Computed values

1. amorphous gallium-zinc oxide (1:1 Ga:Zn), O atom (bonded to 1 Ga and 3 Zn at 1.83 to 2.07 Å), defect-free, quenched sample 1: r2SCAN with semicore states (remark: such values missed their lab check; a learned potential made the glass) ¹⁷O C_Q 2.76 MHz
2. non-crystalline In–Ga–Zn oxide with [In]:[Ga]:[Zn] = 1:1:4, Ga atom (bonded to 4 O; 3.35 Å from the defect) at an O vacancy holding one H (charge +1; as H on metal; the missing O was bonded to 4 Zn; nearest metals Zn at 1.9 Å, Zn at 2.1 Å, Zn at 2.4 Å, Zn at 2.8 Å and Zn at 2.9 Å): r2SCAN (remark: such values missed their lab check; a learned potential made the glass) ⁷¹Ga NMR quadrupolar coupling parameter C_Q 15.0 MHz, quadrupole asymmetry parameter η 0.87
3. IrF6* + B* → IrF5* + BF* step on the (111) surface of Ir: r2SCAN+rVV10//rev-vdW-DF2 (remark: the same calculation in rev-vdW-DF2 missed its lab check; the saddle is only one stage's, and another may be higher; DFT didn't follow the whole path) transition-state energy relative to the separately adsorbed reactants 0.55 eV
4. amorphous indium-zinc oxide (1:3 In:Zn), O atom (bonded to 1 In and 3 Zn; 2.65 Å from the defect) at an O vacancy holding two H (charge 0; as two H on metals; the missing O was bonded to 3 In and 1 Zn; nearest metals In at 2.1 Å, Zn at 2.1 Å, In at 2.2 Å, In at 2.6 Å and Zn at 2.9 Å): LAK on r2SCAN geometries (remark: such values missed their lab check; a learned potential made the glass) ¹⁷O C_Q 2.62 MHz